When Si3N4 in P31c, no. 159 (α-Si3N4-type, uniaxial tension along [10-10], other stresses relaxed) is calculated with GGA-PBEsol, the true tensile stress at 15% strain is 47.6 GPa, the true tensile stress at 17.5% strain is 52.4 GPa, the true tensile stress at 17.9% strain is 52.5 GPa, the true tensile stress at 18.3% strain is 52.6 GPa, the true tensile stress at 18.8% strain is 52.3 GPa and the true tensile stress at 19.4% strain is 51.6 GPa.